Cd7STe6 [R3m, rhombohedral], aluminum on the cadmium site (site 5 of 7), site fraction 1/21 by HSE06 (remark: doubtful: it includes the strain energy of another functional's geometry) -> substitutional energy 0.53 eV
AgAuCaSr [F-43m, cubic] by HSE06 -> computed bandgap 0.00 eV